antimony (0001)/1L MoSSe (S side down)
functional: r2SCAN+rVV10
rigid work of separation: 0.265 J/m2
out-of-plane spacing between the 2D layer and the electrode: 3.38 angstrom
contact work function: 4.21 eV
shift of the vacuum level caused by the 2D overlayer: -0.351 eV

P-3m1 MgCl2(0001) on Pa-3 SrN2O6(111)
functional: r2SCAN+rVV10
ideal work of separation: 0.137 J/m2
minimum atom–atom distance between film and substrate: 3.09 angstrom
interfacial dipole: -0.0736 eV

ZrSiTe bilayer
functional: r2SCAN+rVV10
remark: this method failed a lab check: work of separation
W$_{sep}$: 0.456 J/m2

film of palladium (001) on potassium bromide (110)
functional: r2SCAN+rVV10
vertical distance across the interface: 2.36 angstrom

tetragonal HfZr$_4$Ta$_2$Nb$_3$Al$_{30}$ (I4mm)
functional: GGA-PBEsol
V/N: 16.4 A^3/atom

B4C (C2)
functional: HSE06 hybrid DFT
computed smallest direct band-gap energy E$_g$,dir: 3.99 eV
measured: B4C (rhombohedral, R-3m): band gap 2.1 eV (298 K, listed as direct)

I4/mmm Ca4Sb2O(001) on Pm-3m Ca3BiN(100), fit 2
functional: r2SCAN+rVV10 with HSE06 band edges
valence-band offset (Ca$_4$Sb$_2$O minus Ca$_3$BiN): -1.69 eV
conduction-band offset (Ca$_4$Sb$_2$O minus Ca$_3$BiN): -1.03 eV

orthorhombic V$_2$MoO$_8$ (010)/tetragonal Rb$_2$HgO$_2$ (101)
functional: r2SCAN+rVV10
ideal work of separation: 1.24 J/m2
minimum atom–atom distance between film and substrate: 1.76 angstrom

monoclinic ZnGaHfN$_3$ (Cc)
functional: GGA-PBEsol
shear modulus μ: 59 GPa
Young's modulus E: 157 GPa

hexagonal LaCu$_2$ (10$\bar{1}$0)/orthorhombic La$_2$TiO$_5$ (001) Schottky contact
functional: r2SCAN+rVV10 with HSE06 band edges
remark: this method failed a lab check: a barrier's change between two metals on one substrate
Φ$_{Bn}$: 0.646 eV
Φ$_{Bp}$: 4.45 eV

tetragonal tin monoxide (001)/monoclinic aluminum niobate (20$\bar{1}$)
functional: r2SCAN+rVV10
ideal work of separation: 0.307 J/m2
minimum atom–atom distance between film and substrate: 3.05 angstrom
interfacial dipole: -0.147 eV

P3121 BeF2(10-10) on P2/c ScNbO4(010)
functional: r2SCAN+rVV10 with HSE06 band edges
valence-band offset (BeF$_2$ minus ScNbO$_4$): -2.19 eV
conduction-band offset (BeF$_2$ minus ScNbO$_4$): 3.73 eV

cubic iron (100)/cubic gallium nitride (100) Schottky contact
functional: r2SCAN+rVV10 with HSE06 band edges
remark: this method failed a lab check: a barrier's change between two metals on one substrate
Φ$_{Bn}$: 0.899 eV
Φ$_{Bp}$: 2.11 eV
measured: Fe on GaN: Schottky barrier for electrons 0.85 eV (n-type, chemically cleaned, air-exposed, I-V)

cubic sodium chloride (100)/tetragonal thorium oxyselenide (001)
functional: r2SCAN+rVV10
ideal work of separation: 0.468 J/m2
minimum atom–atom distance between film and substrate: 2.82 angstrom
interfacial dipole: -1.07 eV

P42/mnm FeF2(101) on P42/mnm NiF2(101)
functional: r2SCAN+rVV10 with HSE06 band edges
valence-band offset (FeF$_2$ minus NiF$_2$): 2.40 eV
conduction-band offset (FeF$_2$ minus NiF$_2$): 0.124 eV

W on SiGe(001)
functional: r2SCAN with HSE06 band edges
remark: this method failed a lab check: a barrier's change between two contacts on one III–V crystal; this method failed a lab check: a barrier's change between two nitrides or other such compounds on Si or Ge
Φ$_{Bn}$: 0.692 eV
Φ$_{Bp}$: 0.342 eV